{"formula": "hexagonal BN", "case": "B-site vacancy complexed with a substitutional O impurity at the N site (V_B–O_N), measured host lattice constants, roughly C2v-symmetric defect with q = -1 and spin quantum number 1/2", "xc": "r2SCAN on HSE06 geometries", "N↑ − N↓ summed over all B atoms [electrons]": 0.01, "N↑ − N↓ summed over all N atoms [electrons]": 0.99, "N↑ − N↓ summed over all O atoms [electrons]": 0.00}